DFT results

Calculations on Si4CGe3 (Pmm2) with r2SCAN yield an a-axis length of 3.696 angstrom, a length of lattice vector b of 7.458 angstrom and a unit-cell parameter c of 5.230 angstrom.

Calculations on In replacing Ge (In_Ge) (next to 1 Ge and 3 P) in Ge3AsP2 (C2/m, No. 12) (sublattice concentration 1/18) with r2SCAN+D3(BJ) yield an a-axis length of 15.64 angstrom, a length of lattice vector b of 3.701 angstrom, a unit-cell parameter c of 9.504 angstrom, a mean dopant-site bond length (CN = 4) of 2.550 angstrom and a lattice volume change on a per-atom basis of -0.906 %.

Calculations on Sr2Ti2O5 (P4/mmm, No. 123) with r2SCAN yield an a-axis length of 3.921 angstrom and a unit-cell parameter c of 7.626 angstrom.

Calculations on Sc replacing Hf (Sc_Hf) (next to 3 Al, 12 Mn and 1 Nb) in Hf2NbMn8Al (P3m1, No. 156) (sublattice concentration 1/6) with PBEsol yield an a-axis length of 4.757 angstrom, a unit-cell parameter c of 7.864 angstrom, a mean dopant-site bond length (CN = 16) of 2.819 angstrom and a lattice volume change on a per-atom basis of -0.113 %.

Calculations on Sb substituting for W (site 2 of 4) in W2STe3 (Pm) (12.5% Sb) with r2SCAN+D3(BJ) yield an a-axis length of 6.161 angstrom, a length of lattice vector b of 3.461 angstrom, a unit-cell parameter c of 14.28 angstrom, a mean dopant-site bond length (CN = 2) of 2.524 angstrom and a lattice volume change on a per-atom basis of 2.631 %.

Calculations on Mg substituting for In (7-fold site) in Pt3In4 (R-3m) (1 in 16) with r2SCAN yield an a-axis length of 4.195 angstrom, a unit-cell parameter c of 28.88 angstrom, a mean dopant-site bond length (CN = 7) of 2.866 angstrom and a lattice volume change on a per-atom basis of -0.494 %.

With r2SCAN, we obtain for a 2D slab of CrMnSe4 an a-axis length of 3.486 angstrom, a length of lattice vector b of 6.022 angstrom and a thickness excluding van der Waals radii of 2.948 angstrom.

With r2SCAN, we obtain for SrCa2Ga2 (I4/mmm) an a-axis length of 4.893 angstrom and a unit-cell parameter c of 12.98 angstrom.

Calculations on Se replacing Br (Se_Br) in SnZrBr6 (R-3, No. 148) (sublattice concentration 1/24) with r2SCAN yield an a-axis length of 6.889 angstrom, a mean dopant-site bond length (CN = 2) of 2.636 angstrom and a lattice volume change on a per-atom basis of -0.291 %.

Calculations on LaCrSe3 (Pnma, No. 62) with PBEsol yield an a-axis length of 8.077 angstrom, a length of lattice vector b of 3.945 angstrom, a unit-cell parameter c of 13.59 angstrom, a calculated density of 6.561 g cm⁻³, an avg. NN distance r_NN of 2.611 angstrom and a minimum distance between any two atoms of 2.473 angstrom.

With r2SCAN, we obtain for Y3AuZn2Al3 (P-62m, No. 189) an a-axis length of 7.033 angstrom, a unit-cell parameter c of 4.263 angstrom, a calculated density of 6.141 g cm⁻³, an avg. NN distance r_NN of 2.804 angstrom and an Al–neighbour distance averaged over the 12 closest atoms of 3.043 angstrom.

Calculations on Gd replacing Ti (Gd_Ti) in rhombohedral BTO (sublattice concentration 1/7) with PBEsol yield an a-axis length of 5.720 angstrom, a unit-cell parameter c of 7.027 angstrom, a mean dopant-site bond length (CN = 6) of 2.217 angstrom and a lattice volume change on a per-atom basis of 4.585 %.

Calculations on Au replacing Ni (Au_Ni) (6-fold site) in ZrNiAl (P-62m, No. 189) (x_Au = 11.1%) with r2SCAN yield an a-axis length of 6.878 angstrom, a unit-cell parameter c of 3.552 angstrom, a mean dopant-site bond length (CN = 6) of 2.566 angstrom and a lattice volume change on a per-atom basis of 2.155 %.

Calculations on vanadium replacing W (site 2 of 3) in W7Mo5 (Cmmm, No. 65) (sublattice concentration 1/14) with r2SCAN yield an a-axis length of 6.311 angstrom, a length of lattice vector b of 18.90 angstrom, a unit-cell parameter c of 3.156 angstrom, a mean dopant-site bond length (CN = 8) of 2.716 angstrom and a lattice volume change on a per-atom basis of -0.693 %.

Calculations on Ca2Pt3ZnSi4 (C222, No. 21) with r2SCAN yield an a-axis length of 5.864 angstrom, a length of lattice vector b of 5.881 angstrom and a unit-cell parameter c of 10.10 angstrom.

Calculations on Au replacing Pd (Au_Pd) (13-fold site) in ordered Ba0.2Ca0.8Pd (P4/mmm, No. 123) (sublattice concentration 1/20) with r2SCAN yield an a-axis length of 3.584 angstrom, a unit-cell parameter c of 17.87 angstrom, a mean dopant-site bond length (CN = 13) of 3.333 angstrom and a lattice volume change on a per-atom basis of 0.457 %.

With PBEsol, we obtain for I substituting for Te (next to 4 Pb and 2 Sn) in PbSnSTe (P-1) (1 in 8) an a-axis length of 4.323 angstrom, a length of lattice vector b of 7.474 angstrom, a unit-cell parameter c of 7.490 angstrom, a mean dopant-site bond length (CN = 6) of 3.321 angstrom and a lattice volume change on a per-atom basis of 1.119 %.

Calculations on Sb replacing Ge (Sb_Ge) in potassium germyl (Pm, No. 6) (sublattice concentration 1/6) with HSE06 yield an a-axis length of 7.417 angstrom, a length of lattice vector b of 4.740 angstrom, a unit-cell parameter c of 5.472 angstrom, a mean dopant-site bond length (CN = 3) of 1.816 angstrom and a lattice volume change on a per-atom basis of 1.709 %.

Calculations on Fr3Sb (I4/mmm) with HSE06 yield an a-axis length of 9.470 angstrom, a calculated density of 6.185 g cm⁻³, an avg. NN distance r_NN of 4.101 angstrom and a Sb–neighbour distance averaged over the 8 closest atoms of 4.101 angstrom.

Calculations on Se replacing As (Se_As) (site 1 of 2) in ordered GaAs0.75Sb0.25 (C2221, No. 20) (sublattice concentration 1/12) with r2SCAN yield an a-axis length of 11.64 angstrom, a length of lattice vector b of 11.61 angstrom, a unit-cell parameter c of 5.807 angstrom, a mean dopant-site bond length (CN = 4) of 2.593 angstrom and a lattice volume change on a per-atom basis of 1.437 %.

With PBEsol, we obtain for CaFeTaO5 (C2/c, No. 15) an a-axis length of 6.784 angstrom, a length of lattice vector b of 9.085 angstrom and a unit-cell parameter c of 7.462 angstrom.

Calculations on In replacing Fe (In_Fe) (next to 4 Fe and 4 Ga) in D03 Fe3Ga (sublattice concentration 1/24) with r2SCAN yield an a-axis length of 5.845 angstrom, a mean dopant-site bond length (CN = 8) of 2.661 angstrom and a lattice volume change on a per-atom basis of 2.619 %.

With r2SCAN, we obtain for Mn4NiAuN2 (P-6m2, No. 187) an a-axis length of 2.857 angstrom and a unit-cell parameter c of 12.86 angstrom.

Calculations on Ir replacing Fe (Ir_Fe) (site 1 of 2) in ferroferric oxide (Cmcm, No. 63) (sublattice concentration 1/18) with r2SCAN (remark: not the ground state; doubtful: the cells may differ in a second way, such as a distortion that only some of them made, so their differences needn't come from the stated change) yield an a-axis length of 2.962 angstrom, a length of lattice vector b of 9.751 angstrom, a unit-cell parameter c of 9.724 angstrom, a mean dopant-site bond length (CN = 6) of 2.056 angstrom and a lattice volume change on a per-atom basis of 2.077 %.